Simulation summary

* hafnium titanate (P$\bar{4}$2$_1$m, No. 113), ε$_{biax}$ = +1.2% in the (001) plane: PBEsol ε$_⊥$ (normal to the (001) plane) -0.705 %
* BaCaLuAsO$_6$ (P4$_2$/mmc, No. 131), ε$_{biax}$ = -1% in the (001) plane: PBE ε$_⊥$ (normal to the (001) plane) 0.600 %
* AgAl3 (P4/mmm), -3% biaxial strain in the (001) plane: PBE ε$_⊥$ (normal to the (001) plane) 1.740 %
* TiTa2Nb2Ru5 (P4/mmm), +1.5% biaxial strain in the (001) plane: r²SCAN ε$_⊥$ (normal to the (001) plane) -1.703 %
* Cs2HgF4 (I4/mmm), -3% biaxial strain in the (001) plane: LDA ε$_⊥$ (normal to the (001) plane) 2.765 %
* Ni5Pd3 (I4/mmm), -1% biaxial strain in the (001) plane: PBE ε$_⊥$ (normal to the (001) plane) 1.292 %
* lead ferrotantalate (P4/mmm, No. 123), ε$_{biax}$ = +0.8% in the (001) plane: PBEsol (remark: not the ground state) ε$_⊥$ (normal to the (001) plane) -0.881 %
* CuCo$_7$ (P4/mmm, No. 123), ε$_{biax}$ = -1% in the (001) plane: PBE ε$_⊥$ (normal to the (001) plane) 1.237 %
* CoNiCu2 (P4mm), -1.2% biaxial strain in the (001) plane: LDA ε$_⊥$ (normal to the (001) plane) 1.560 %
* RuPd$_2$NiGe$_2$ (P$\bar{4}$m2, No. 115), ε$_{biax}$ = +0.5% in the (001) plane: PBEsol ε$_⊥$ (normal to the (001) plane) -0.537 %
* CoAgCuAl (I$\bar{4}$m2, No. 119), ε$_{biax}$ = +2% in the (001) plane: PBEsol ε$_⊥$ (normal to the (001) plane) -3.050 %
* chalcopyrite silver selenogallate (I$\bar{4}$2d, No. 122), ε$_{biax}$ = -3.6% in the (001) plane: PBEsol ε$_⊥$ (normal to the (001) plane) 5.168 %
* GaAlP2 (P-4m2), -1% biaxial strain in the (001) plane: PBE ε$_⊥$ (normal to the (001) plane) 0.910 %
* MnCoPd$_3$Ni$_3$ (P$\bar{4}$m2, No. 115), ε$_{biax}$ = +0.5% in the (001) plane: PBEsol ε$_⊥$ (normal to the (001) plane) -0.571 %
* BaPb2Sn3O9 (P4/mmm), +2% biaxial strain in the (001) plane: PBE ε$_⊥$ (normal to the (001) plane) -1.216 %
* niobium monophosphide (I4$_1$md, No. 109), ε$_{biax}$ = -3% in the (001) plane: PBE ε$_⊥$ (normal to the (001) plane) 3.082 %
* FeGa$_2$Te$_4$ (P$\bar{4}$2m, No. 111), ε$_{biax}$ = +1% in the (001) plane: PBEsol (remark: not the ground state) ε$_⊥$ (normal to the (001) plane) -1.044 %
* Bi2O2Se (I4/mmm), +0.8% biaxial strain in the (001) plane: PBEsol ε$_⊥$ (normal to the (001) plane) -0.597 %
* Fe$_2$Co$_2$N (P4/mmm, No. 123), ε$_{biax}$ = -3.6% in the (001) plane: PBE ε$_⊥$ (normal to the (001) plane) 2.470 %
* PdNi$_9$Al$_2$ (P4/mmm, No. 123), ε$_{biax}$ = -1% in the (001) plane: PBE ε$_⊥$ (normal to the (001) plane) 1.245 %
* BaSrHf₂O₆ (P4/mmm, #123), biaxial ε∥ = +0.8%, (001) plane: PBE ε$_⊥$ (normal to the (001) plane) -0.370 %
* V$_2$Al (P4$_2$/mnm, No. 136), ε$_{biax}$ = -3.6% in the (001) plane: PBE ε$_⊥$ (normal to the (001) plane) 3.017 %
* tetragonal germanium(IV) oxide, ε$_{biax}$ = +0.5% in the (001) plane: PBEsol ε$_⊥$ (normal to the (001) plane) -0.306 %
* chalcopyrite copper gallium ditelluride (I$\bar{4}$2d, No. 122), ε$_{biax}$ = -0.8% in the (001) plane: PBE ε$_⊥$ (normal to the (001) plane) 0.827 %